Computed values

Task: estimate the DFT (r2SCAN) result for a Ga atom (bonded to 4 O; 3.87 Å from the defect) (the higher in coupling of 2 such) at an O vacancy holding one H (charge +1; as H on metal; the missing O was bonded to 2 In and 1 Zn; nearest metals Zn at 1.8 Å, In at 2.1 Å, In at 2.1 Å, Ga at 3.3 Å and Zn at 3.5 Å) in amorphous phase of InGaZnO4 (3 K/ps quench) (remark: such values missed their lab check; a learned potential made the glass).
Answer: C_Q(⁷¹Ga) -9.7 MHz and quadrupole asymmetry parameter η 0.87

Q: What does LAK on r2SCAN geometries give for a Ga atom (bonded to 4 O at 1.79 to 1.87 Å) in amorphous indium gallium zinc oxide with an atomic ratio of In:Ga:Zn = 1:4:1 (defect-free, quenched sample 2) (remark: such values missed their lab check; a learned potential made the glass; the sign means little, as η is near 1)?
A: The C_Q(⁷¹Ga) is -15.3 MHz.

Q: What does HSE06 on r2SCAN geometries give for a Ga atom (bonded to 4 O at 1.80 to 2.01 Å) in amorphous indium gallium zinc oxide with an atomic ratio of In:Ga:Zn = 1:3:2 (defect-free, quenched sample 4) (remark: such values missed their lab check; a learned potential made the glass)?
A: The C_Q(⁷¹Ga) is 30.4 MHz.

Task: estimate the LAK on r2SCAN geometries result for a Ga atom (bonded to 4 O; 3.83 Å from the defect) at an O vacancy (charge +2; the missing O was bonded to 3 Ga; nearest metals Ga at 2.2 Å, Ga at 2.2 Å, Ga at 2.8 Å, Ga at 3.3 Å and Zn at 3.4 Å) in non-crystalline Ga-Zn oxide of metal composition Ga:Zn = 2:1 (remark: such values missed their lab check; a learned potential made the glass; includes a lasting rearrangement of the glass).
Answer: C_Q(⁷¹Ga) -10.3 MHz

Q: What does LAK on r2SCAN geometries give for a Ga atom (bonded to 4 O; 2.38 Å from the defect) at interstitial H (charge -1; as H on metal; nearest metals Ga at 1.6 Å, Ga at 2.0 Å, Ga at 2.4 Å, In at 3.1 Å and Ga at 3.2 Å) in non-crystalline In-Ga oxide of metal composition In:Ga = 1:5 (remark: such values missed their lab check; a learned potential made the glass; usually not the lowest form at this charge; the sign means little, as η is near 1)?
A: The C_Q(⁷¹Ga) is 18.3 MHz.

Q: What does LAK on r2SCAN geometries give for a Ga atom (bonded to 4 O; to 5 O without the defect; 2.65 Å from the defect) at an O vacancy holding one H (charge -1; as H on metal; the missing O was bonded to 3 In and 1 Ga; nearest metals Ga at 1.7 Å, In at 1.8 Å, In at 2.5 Å, Ga at 3.6 Å and Ga at 3.7 Å) in non-crystalline In-Ga oxide of metal composition In:Ga = 1:1 (remark: such values missed their lab check; a learned potential made the glass; metals trap two of the electrons, and in HSE06 such forms are almost never as stable as charge +1)?
A: The C_Q(⁷¹Ga) is 26.7 MHz.

Task: estimate the LAK on r2SCAN geometries result for a Ga atom (bonded to 5 O; to 4 O without the defect; 2.55 Å from the defect) at interstitial H (charge +1; as a hydroxyl; nearest metals Ga at 2.4 Å, Ga at 2.5 Å, Ga at 2.6 Å, Ga at 2.6 Å and Ga at 2.7 Å) in Ga2O3 (amorphous) (remark: such values missed their lab check; a learned potential made the glass).
Answer: C_Q(⁷¹Ga) -21.3 MHz

Q: What does HSE06 on r2SCAN geometries give for a Ga atom (bonded to 5 O; 3.94 Å from the defect) at interstitial H (charge -1; as H on metal; nearest metals Zn at 1.7 Å, In at 2.0 Å, In at 2.6 Å, Zn at 3.0 Å and Ga at 3.1 Å) in amorphous indium gallium zinc oxide with an atomic ratio of In:Ga:Zn = 1:2:1 (remark: such values missed their lab check; a learned potential made the glass; usually not the lowest form at this charge)?
A: The C_Q(⁷¹Ga) is -25.5 MHz.

Q: What does LAK on r2SCAN geometries give for a Ga atom (bonded to 4 O; 3.52 Å from the defect) at an O vacancy holding two H (charge +2; as one H on metal and a hydroxyl; the missing O was bonded to 1 In and 2 Zn; nearest metals Zn at 1.9 Å, In at 2.2 Å, Zn at 2.4 Å, In at 3.1 Å and Zn at 3.6 Å) in amorphous indium gallium zinc oxide with an atomic ratio of In:Ga:Zn = 2:1:3 (remark: such values missed their lab check; a learned potential made the glass)?
A: The C_Q(⁷¹Ga) is 12.7 MHz.

Q: What does LAK on r2SCAN geometries give for a Ga atom (bonded to 4 O; 3.93 Å from the defect) at interstitial H (charge -1; as H on metal; nearest metals Zn at 1.7 Å, In at 2.0 Å, Ga at 2.7 Å, In at 3.2 Å and In at 3.3 Å) in amorphous indium gallium zinc oxide with an atomic ratio of In:Ga:Zn = 2:1:1 (remark: such values missed their lab check; a learned potential made the glass; usually not the lowest form at this charge)?
A: The C_Q(⁷¹Ga) is -19.5 MHz.

Task: estimate the LAK on r2SCAN geometries result for a Ga atom (bonded to 4 O; 3.98 Å from the defect) at interstitial H (charge +1; as a hydroxyl; nearest metals Ga at 2.4 Å, In at 2.5 Å, Zn at 2.8 Å, Ga at 2.9 Å and In at 3.4 Å) in amorphous indium gallium zinc oxide with an atomic ratio of In:Ga:Zn = 2:2:1 (remark: such values missed their lab check; a learned potential made the glass).
Answer: C_Q(⁷¹Ga) -19.0 MHz